DFT results

* the aqueous cleavage of the Si-O bond of Si(OH)3-OSiH3 (a cluster model of SiO2) by HF2⁻, 2 further explicit waters, etchant at 1 mol/L, associative path: ωB97M-V/C-PCM//B3LYP-D4 (remark: this method missed its lab check; the change with temperature is unreliable) log10 of the per-bond transition state theory rate in s⁻¹ at 80 °C in 1 M etchant 5.5
* pristine Mo(110), MoCl5 adsorbed on a full inhibitor layer of p-toluidine (bound by toluidine → C7H8N* + ½ H2; 2.0 per nm²), 1.54 nm² supercell: transition-state theory on optB88-vdW//r2SCAN+rVV10 (remark: not checked against measurements; the adsorbed precursor is ionized, so this holds only at about one per cell; with estimated vibrations) Arrhenius activation energy for molecular desorption (400 °C) 2.69 eV, common logarithm of k_des in s⁻¹ for the molecularly adsorbed species leaving intact at 250 °C -9.1, common logarithm of k_des in s⁻¹ for the molecularly adsorbed species leaving intact at 400 °C -3.3, common logarithm of k_des in s⁻¹ for the molecularly adsorbed species leaving intact at 550 °C 0.4
* α-cristobalite SiO2(101) precovered with 4.9 F/nm², with 1.8 O/nm² each then replaced by 2 F, 1.63 nm² surface cell: rev-vdW-DF2//r2SCAN+rVV10 surface-modification-induced change in vacuum level relative to the electrostatic potential at the slab center 0.06 eV
* a-InGaZnO4 (low density, 5.53 g/cc), O atom (neighbours Ga at 1.83 Å (which has 5 O), In at 2.11 Å (6 O), In at 2.13 Å (5 O)), sample 2, generated by quenching, no defect introduced, smeared by 1 eV, energy axis anchored to the peak position measured for ZnO: LAK with a full core hole on r2SCAN geometries (remark: such values missed their lab check; a learned potential made the glass) O K-edge absorption threshold (taken at a cross-section of 0.25 Mb) 531.75 eV, center of gravity of the O K-edge absorption from 528 to 548 eV 538.54 eV, O K-edge XAS peak position (1st of 4 peaks) 533.8 eV, absorption peak position E_peak at the O K edge (peak 2 of 4) 537.2 eV, hν at O K-edge XAS peak 3 of 4 539.7 eV, position of the 4th of 4 absorption peaks at the O K edge 544.9 eV
* a-Al2O3 slab with 7.2 surface OH per nm², reaction [C5H7O2]* + Mo(NtBu)2(NMe2)2 → NMe2* + [C5H7O2]Mo(NtBu)2(NMe2) (Mo(NtBu)2(NMe2)2 = bis(tert-butylimido)bis(dimethylamido)molybdenum) at a full inhibitor layer of acetylacetone (enol) (bound by Hacac + OH* → C5H7O2* + H2O; 3.6 per nm²), 1.11 nm² supercell: rev-vdW-DF2//r2SCAN+rVV10 (remark: not checked against measurements; a lower path may exist; from a constrained structure, not a true saddle; one patch of a glass that a learned potential made; the slab has a lower form) ETS relative to the separated reactants 5.66 eV
* Sb2 supported on H-capped Si(111), with a single H atom per top-layer Si atom, no chemical reaction with the support: r2SCAN+rVV10 (remark: this method missed its lab check; rests on an intact structure that is metastable against reacting with the surface) energy of the heaped or upright form less the flat-lying form 0.03 eV
* fluorinated (110) surface of rutile SnO2 bearing 4.7 terminal and 4.7 bridging F atoms per nm², following uptake of 4.7 HF molecules per nm², 1.29 nm² surface cell: r2SCAN+rVV10 (remark: a rebuilt layer, which a real surface needn't reach; from a provisional projection; sensitive to the slab's thickness) mean H-O ICOHP for added H bonded to 1 O -9.01 eV, average covalent bond order ICOBI between H and O for newly added H bonded to 1 O 0.70
* clean Si(001)-(2×1) surface, reaction Si2H6(g) → Si2H5* + H* (dissociative adsorption; Si2H5 goes to the C atom and H to the Si atom) at the two atoms of one dimer (bare Si and bare C), 2.36 nm² surface cell: r2SCAN+rVV10 change in activation energy on including ZPE, with the adsorbed state as the initial state -0.01 eV, change in the transition-state energy on including ZPE, versus separated reactants 0.02 eV, ZPE(adsorbed state before reaction) − ZPE(separated reactants) 0.02 eV, zero-point energy correction to the reaction energy from the separated reactants to the product 0.06 eV
* pristine W(110), inhibitor layer of butanethiol (bound by BuSH → C4H9* + S* + ½ H2), 1.48 nm² supercell: RPBE//r2SCAN+rVV10 (remark: r2SCAN+rVV10 missed its lab check on layers' densities and losses; the first product reacted further; this form may be reached only by further steps) ΔE_rxn per added molecule, 0 → 0.7 nm⁻² -2.64 eV, ΔE_rxn per added molecule, 0.7 → 1.3 nm⁻² -2.67 eV, ΔE_rxn per added molecule, 1.3 → 2 nm⁻² -2.69 eV, ΔE_rxn per added molecule, 2 → 2.7 nm⁻² -1.64 eV
* bare Ru(0001) surface, surface Ru atom (bonded to 9 Ru, and to N and Ti of the adsorbate; 0.1 Å above the adsorbate-free surface's top heavy atom; one of 2 alike) beside the adsorbed product of the step Ti(NMe2)3* → Ti(NMe2)2* + NMe2* (earlier: Ti(NMe2)4 dissociates at its bond to NMe2), 0.99 nm⁻² coverage: RPBE ΔSCF on r2SCAN+rVV10 geometries (remark: its lab check passed, but had no case like this; the product may have lower forms) binding energy Eb of the ruthenium 3d5/2 level with respect to the Fermi energy after calibration to one experimental line 279.81 eV, Ru 3d5/2 core-level shift with respect to the substrate line -0.19 eV
* InP (F-43m) with Be on 3.7% of the In sites (7.3×10²⁰ cm⁻³), periodic array of neutral dopants, at the undoped r2SCAN+rVV10 lattice, no spin-orbit coupling: LAK on r2SCAN geometries (remark: the same calculation in HSE06 missed its lab check) increase in the optical gap ΔEg,opt 0.341 eV, optical effective mass of holes m*_opt 0.569 m_e, intraband plasma frequency 1.33 eV
* Gd in place of Hf at the 180° domain wall on (010) in polar orthorhombic (Pca21) Hf0.5Zr0.5O2, with the tetragonal pattern reversed and the polar layers in register, which is locally Pbca, cations ordered in planes that alternate along c, charge -1, defect at (0, 0, 0) of the non-polar parent's cell, one defect per 53 Å² of wall, wall moving with oxygen crossing the cation plane: r2SCAN on r2SCAN+rVV10 geometries (remark: not checked against measurements) activation energy for motion of an equal area of pristine domain wall 0.774 eV
* CoSi2 (cobalt disilicide) [Fm-3m, No. 225], Ga_Si defect: RPBE (remark: not checked against measurements) defect formation energy relative to the lowest-energy Ga site at the Co-rich limit where a native defect becomes spontaneous 0.00 eV, defect formation energy relative to the lowest-energy Ga site at the Si-rich limit where a native defect becomes spontaneous 0.20 eV, relative formation energy of Ga (most stable site = 0) at chemical potentials midway between the two limits 0.00 eV
* rhombohedral BTO, F_i defect: HSE06 (remark: a lower state may be missing; a charge may not be stable; the guest may have taken a host atom's site; a further charge may be stable; this method missed its lab check) most positive stable charge 2 e
* the gas-phase ion-pair formation e⁻ + OsOF3 → OsF3⁺ + O⁻ + e⁻: PBE0-D3(BJ)//ωB97X-D3(BJ) (remark: not checked against measurements) thermochemical threshold at 0 K 13.53 eV
* monoclinic hafnia, N_O defect, charge-state-specific ground-state geometry: HSE06 (remark: not checked against measurements) (2+/4+) CTL above the VBM 1.29 eV